DFT-PBEsol run on (100) SnCdNaKS4 surface (I-4), 17.4-Å-thick slab finished: surface energy = 0.31 J/m²